Computed values

[M05] BaSiO3 [P212121]: calculated band gap = 7.6 eV
[r²SCAN] Rb6O2ClBr [Cmmm]: calculated band gap = 1.0 eV
[GGA-PBEsol] Hf2TlC [P63/mmc], uniaxial [0001] strain of +3%, laterally clamped: calculated band gap = 0.0 eV
[HSE06] In6TaVO8 [Pmm2], +0.8% isotropic strain within the (001) plane: calculated band gap = 1.9 eV
[HSE06] BaRhIrSn2 [P4/nmm]: calculated band gap = 0.0 eV
[rVV10] C2N2O3 [Pnma]: calculated band gap = 1.9 eV
[HSE06] Rb2PdH6 [Fm-3m], under biaxial strain of +1% in the (001) plane, other dimensions fixed: calculated band gap = 4.5 eV
[SCAN+rVV10] Ni6InSb [P4/mmm]: calculated band gap = 0.0 eV
[HSE06] LiSeAsTe [Cm]: calculated band gap = 0.3 eV
[evGW@r2SCAN] C6H2B2Cl2Se4 [P-1], P = 2 GPa: calculated band gap = 5.0 eV
[r²SCAN] Pd8Ag3 [C2/m], using the Pd8Cu3 cell parameters: calculated band gap = 0.0 eV
[LDA+SOC] Nb2TaMo [Fm-3m]: calculated band gap = 0.0 eV
[BEEF-vdW] VSeS [Pm], on the lattice of TaSeS: calculated band gap = 0.0 eV
[HSE06] KAlSeTe [P2221]: calculated band gap = 3.0 eV
[optB86b-vdW+U+SOC] NpBr4 [I41/amd], under biaxial strain of +2.25% in the (100) plane, other dimensions fixed: calculated band gap = 0.5 eV
[HSE06] alpha-rhombohedral B, ε_[11-20] = -1.6%, uniaxial: calculated band gap = 1.9 eV [experiment: unstrained B (β, R-3m): band gap 1.5 eV (300 K)]